Calculated properties

[DFT-PBE] CuO in P4_2/mmc, #131: lattice parameter a = 2.958 Å, unit-cell edge length c = 5.178 Å, calculated density = 5.829 g cm⁻³, average distance from each atom to its closest neighbor = 1.966 Å, shortest bond length from Cu to its first coordination sphere = 1.966 Å, d_max from Cu to its first coordination shell = 1.966 Å; vs experimental value: CuO (tenorite, C2/c): density 6.5 g/cm³ (mineral specific gravity)